Calculated properties

Formula; Space group; System; Method; Remark; Result
cubic diamond (carbon); -; substitutional Ag, N↑ − N↓ equivalent to 1 μB at q = +2 and 2 μB at q = +1; r²SCAN; "the spin is unsure; this method missed its lab check"; "transition level ε(2+/+) measured from the VBM 0.09 eV; transition level ε(2+/+) measured down from the CBM 4.27 eV"
Ti on the Mo sublattice in 2D Janus MoSSe (2H, free-standing monolayer); -; -; rev-vdW-DF2; such values missed their lab check; "transition level ε(-/2-) measured from the VBM 1.56 eV; transition level ε(-/2-) measured down from the CBM 0.05 eV; (-1/-2) charge transition level relative to the vacuum level -4.30 eV"
B-niobium pentoxide; -; interstitial Ag; G0W0@r²SCAN + r²SCAN relaxation energies; "a lower state may be missing; less sure for a partly filled d or f shell; an unsure finite-size correction; a charge may not be stable; the host's gap is unsure; not converged with the cell's size; not checked against measurements"; "transition level ε(5+/4+) measured from the VBM 0.51 eV; transition level ε(4+/3+) measured from the VBM 0.63 eV"
HZO; Pc, #7; defect pair of a Ga-for-Hf substitution and a vacant O site, O site, 2 Hf + 1 Zr neighbours at a mean 2.11 Å, net moment 1 μB at charge +2 and 0 μB at charge +1; HISS; "the host itself traps this carrier about as well; this method missed its lab check"; "transition level ε(2+/+) measured from the VBM 1.06 eV; transition level ε(2+/+) measured down from the CBM 5.43 eV"
fluorite ceria; -; Cd-for-Ce substitution; DD-RSH-CAM; r2SCAN misplaces the host's 4f levels; "transition level ε(+/0) measured from the VBM 1.65 eV; transition level ε(+/0) measured down from the CBM 3.49 eV; transition level ε(0/2-) measured from the VBM 1.86 eV; transition level ε(0/2-) measured down from the CBM 3.28 eV"
AlInP2; P-4m2, #115; Hf-for-In substitution; DD-RSH-CAM; "spin-orbit coupling matters here, and is left out; less sure for a partly filled d or f shell; this method missed its lab check"; "transition level ε(+/0) measured from the VBM 1.84 eV; transition level ε(+/0) measured down from the CBM 0.54 eV"
amorphous GeS2 with one added W atom; -; ensemble mean over amorphous models, lowest-energy site in each; HSE06 on r²SCAN geometries; "not checked against measurements; a learned potential made the glass; charge or spin leaves the guest in some cells; the guest binds to a flaw of the glass in some cells; an electronic state is unsure"; transition level ε(2+/+) measured from the VBM 0.32 eV
gallium nitride; -; defect pair of an As-for-N substitution and an As-for-N substitution, N↑ − N↓ equivalent to 1 μB at q = +1 and 0 μB at q = 0; r²SCAN; this method missed its lab check; "transition level ε(+/0) measured from the VBM 0.78 eV; transition level ε(+/0) measured down from the CBM 1.59 eV"